First-principles data

| crystal | space group | theory | remark | E<sub>mix</sub> (ref. Cs<sub>2</sub>Ge<sub>2</sub>Cl<sub>3</sub>Br<sub>3</sub> and Cs<sub>2</sub>Ge<sub>2</sub>I<sub>3</sub>Br<sub>3</sub>, both Cm) [meV atom⁻¹] |
|---|---|---|---|---|
| Cs<sub>2</sub>Ge<sub>2</sub>I<sub>2</sub>ClBr<sub>3</sub> | P1 | GGA-PBEsol | doubtful: it includes the strain energy of another functional's geometry | 3.721 |